Compound	Space group	Method	Result
Sn7SiO8(SO4)8	P-1, no. 2	r²SCANh	atomic volume 12.6 Å³ per atom
Ag4TeSe5	P-1	HSE06	theoretical minimum direct band gap 0.75 eV